First-principles data

tetragonal Ba$_{2}$CuZnO$_{4}$ in P4/mmm / r²SCAN / Neel temperature: 189 K / mean field temperature: 400 K / Curie Weiss temperature: -326 K / magnon bandwidth: 539 meV / fastest magnon speed: 160 km/s / slowest magnon speed: 7.7 km/s
orthorhombic Gd$_{2}$OSe$_{2}$ in Pnma / HSE06 / theoretical least direct gap: 2.50 eV
tetragonal Na$_{5}$IBr$_{4}$ in I4/mmm / r²SCAN+rVV10 / formation energy: -1.7 eV per atom
monoclinic MgPuI$_{4}$ in P2/m / HSE06 / theoretical least direct gap: 0.42 eV
MnIr5 in P2/m / r²SCAN (remark: metallic, and in good metals electrons carry most of the heat) / electronic thermal conductivity by Wiedemann Franz at 300 K (PBEsol): 56 W/(m K) / bulk over shear modulus: 1.61 / longitudinal sound speed: 5.35 km/s / transverse sound speed: 3.12 km/s / mean sound speed: 3.46 km/s / Debye temperature: 427 K / minimum lattice thermal conductivity: 1.1 W/(m K)
Zr4ZnC2S in P-6m2 / r²SCAN / field gradient Vzz (S): 2.78 ×10²¹ V/m² / field gradient's asymmetry (S): 0.00 / quadrupole coupling size (S): 4.67 MHz / highest NQR line (S): 2.33 MHz
Pd2AgGa8 in C2/m / r²SCAN / volume: 18 Å³ per atom
Hf3ZrSb2As2 in P3m1 / r²SCAN / shear modulus: 64.1 GPa / Young's modulus: 163 GPa / Poisson ratio: 0.27 / density: 9.69 g/cm³ / hydrostatic bulk modulus: 118 GPa / universal anisotropy index: 1.1